Simulation summary

PET-OMat-S (machine-learned potential) run on HfZr2C2 in P3m1 finished: volume per atom = 15.7 Å³ per atom
SevenNet-l3i5 (machine-learned potential) run on tetragonal Ba₂Pb₄HfO₈ in No. 139, 9 GPa finished: volume per atom = 17.8 Å³ per atom
hybrid DFT (HSE06) run on TiP in Fm-3m finished: volume per atom = 15.1 Å³ per atom
r2SCAN+rVV10 run on orthorhombic MgZr₃Ir₂NiIn₂ in No. 38 finished: volume per atom = 18.1 Å³ per atom